Computed values

r²SCAN gives a neutral Pd monovacancy (site 1 of 5) in Pd12CuSb3 [P4/mmm, no. 123] (32-atom supercell, referenced to the pure elements) a formation energy of 1.31 eV.